First-principles data

With GGA-PBEsol, we obtain for Zn in an interstitial position (Zn<sub>i</sub>) in c-boron nitride (q = +2) (remark: from a small supercell, whose images affect the defect strongly) a Zn self-force constant along the softest principal axis of 11.4 eV/Å², an on-site IFC of Zn (intermediate axis) of 31.0 eV/Å² and an on-site IFC of Zn (stiffest axis) of 46.1 eV/Å².
Calculations on Zn replacing Si (ZnSi) in 4H-silicon carbide (4H phase, Si h-site, charge q = 0, 2 unpaired spins) with GGA-PBEsol (remark: rough, as its electronic state depends on the k-points; sensitive to a small gap between the defect's levels) yield a Zn self-force constant along the softest principal axis of 9.5 eV/Å², an on-site IFC of Zn (intermediate axis) of 11.3 eV/Å² and an on-site IFC of Zn (stiffest axis) of 12.4 eV/Å².
Calculations on Zn replacing Si (ZnSi) in zinc-blende GeSi in F-43m, no. 216 (ordered host, defect in charge state -2) with HSE yield an isotropic on-site force constant of Zn of 9.0 eV/Å².